Task: estimate the transition-state theory on rev-vdW-DF2//r2SCAN+rVV10 result for the reaction BuSH → SBu* + H* (by S-H scission; BuSH = butanethiol) on bare copper(100) (1.01 nm² cell, gas at 10 Pa) (remark: this method missed its lab check on sticking probabilities).
Answer: Arrhenius activation energy at 250 °C, relative to the adsorbed state 0.30 eV, log10 of the rate constant from the adsorbed state in s⁻¹ at 250 °C 10.2, common logarithm of the rate coefficient for the reverse process (per second) at 250 °C 1.0 and log10 of the fraction of impinging molecules that react at 250 °C 0.0

Task: estimate the transition-state theory on ωB97M-V//r2SCAN+rVV10 result for the reaction [C3H4F3S]* + MoO2Cl2 → Cl* + [C3H4F3S]MoO2Cl at a full inhibitor layer of CF3C2H4SH (bound by CF3C2H4SH + NH2* → C3H4SF3* + NH3; 3.4 per nm²) on amorphous Si3N4 with 4.3 NH2 and 4.3 NH per nm² (1.16 nm² cell, gas at 10 Pa) (remark: not checked against measurements; from a constrained structure, not a true saddle; its edge-sharing tetrahedra may be unusually reactive; one patch of a glass that a learned potential made; the slab has a lower form; the true top may be higher; with estimated vibrations).
Answer: Arrhenius activation energy at 400 °C, relative to the adsorbed state 0.34 eV, log10 of the rate constant from the adsorbed state in s⁻¹ at 400 °C 9.8, common logarithm of the rate coefficient for the reverse process (per second) at 400 °C 10.0 and log10 of the fraction of impinging molecules that react at 400 °C -3.5

Q: What does transition-state theory on r2SCAN+rVV10 give for the reaction Ru(EtCp)2 → C14H17Ru* + H* (by C-H scission; Ru(EtCp)2 = bis(ethylcyclopentadienyl)ruthenium) at a full inhibitor layer of acetylacetone (enol) (bound by Hacac → C5H7O2* + ½ H2; 2.7 per nm²), less one molecule per cell, on bare tungsten(110) (1.48 nm² cell, gas at 10 Pa) (remark: not checked against measurements; a spectator ligand has slipped on or left its metal; with estimated vibrations)?
A: The Arrhenius activation energy at 250 °C, relative to the adsorbed state is 0.54 eV, the lg(A/s⁻¹) for the forward reaction of the adsorbed reactant, T = 250 °C is 13.1, the log10 of the rate constant from the adsorbed state in s⁻¹ at 250 °C is 7.9, the common logarithm of the rate coefficient for the reverse process (per second) at 250 °C is 4.2 and the log10 of the fraction of impinging molecules that react at 250 °C is 0.0.

Q: What does transition-state theory on r2SCAN+rVV10 give for the reaction O-H* + AlMe3 → O-AlMe2* + CH4 (AlMe3 = trimethylaluminium) at a full inhibitor layer of bis(dimethylamino)dimethylsilane (bound by SiMe2(NMe2)2 + H* → SiC4H12N* + C2H7N; 2.1 per nm²), less one molecule per cell, on OH-terminated amorphous SiO2 (4.1 OH nm⁻²) (1.45 nm² cell, gas at 10 Pa) (remark: not checked against measurements; one patch of a glass that a learned potential made; the reference layer relaxed to a lower form; the slab has a lower form; with estimated vibrations)?
A: The Arrhenius activation energy at 250 °C, relative to the adsorbed state is 0.77 eV, the lg(A/s⁻¹) for the forward reaction of the adsorbed reactant, T = 250 °C is 13.1, the log10 of the rate constant from the adsorbed state in s⁻¹ at 250 °C is 5.7, the common logarithm of the rate coefficient for the reverse process (per second) at 250 °C is -3.9, the Arrhenius desorption energy E_des of the gaseous product, T = 250 °C is 0.08 eV and the log10 of the prefactor of desorption of the gaseous product in s⁻¹ at 250 °C is 12.9.